Computed values

crystal  symmetry  theory  atomic volume [Å³ per atom]
F4LuTl  I4/mcm, No. 140  r2SCAN meta-GGA  15.7
LiBaMgAuAs2  C2/m  DFT (PBE)  23.8